* Pd2AuIn4 (R-3m): r²SCAN minimum palladium–indium bond distance d_min 2.71 Å, minimum palladium–gold bond distance d_min 2.78 Å
* LaScRuGe2 (I-4m2): r²SCAN Ge–Ge nearest-neighbor distance 2.59 Å, minimum ruthenium–germanium bond distance d_min 2.65 Å, minimum scandium–germanium bond distance d_min 2.65 Å, minimum lanthanum–germanium bond distance d_min 3.22 Å